step in which adsorbed AlH(CH3)2 and adsorbed TaF5 react to give adsorbed AlH(CH3)2F and adsorbed TaF4 on Al-terminated Al3Ta(110) by rev-vdW-DF2 (remark: this method puts whole depositions too far uphill) → ΔE of reaction with adsorbates at infinite separation -0.34 eV